N12 gives CaTiIrAl in F-43m a Poisson's ratio (Voigt–Reuss–Hill average) of 0.319, a longitudinal sound velocity v_l (polycrystalline) of 5.021 km s⁻¹, an isotropic aggregate V_S of 2.590 km s⁻¹ and a Debye temperature derived from elastic moduli of 339.0 K. DFT-PBEsol predicts that PtCoAl in P-62m has a Poisson's ratio (Voigt–Reuss–Hill average) of 0.391, a longitudinal sound velocity v_l (polycrystalline) of 4.569 km s⁻¹, an isotropic aggregate V_S of 1.930 km s⁻¹ and a Debye temperature derived from elastic moduli of 275.5 K. DFT-PBEsol gives Na₂LiCoH₆ in Fm-3m a Poisson's ratio (Voigt–Reuss–Hill average) of 0.174, a longitudinal sound velocity v_l (polycrystalline) of 6.333 km s⁻¹, an isotropic aggregate V_S of 3.979 km s⁻¹ and a Debye temperature derived from elastic moduli of 639.6 K. DFT-PBEsol gives AgPd₄Sn in F-43m (on the lattice of AgCu4Sn) a Poisson's ratio (Voigt–Reuss–Hill average) of 0.401, a longitudinal sound velocity v_l (polycrystalline) of 5.914 km s⁻¹, an isotropic aggregate V_S of 2.406 km s⁻¹ and a Debye temperature derived from elastic moduli of 336.9 K.